| crystal | space group | theory | remark | energy of formation [eV/atom] |
|---|---|---|---|---|
| VWC | Pmn21 | PW91 | doubtful: it includes the strain energy of another functional's geometry | -0.35 |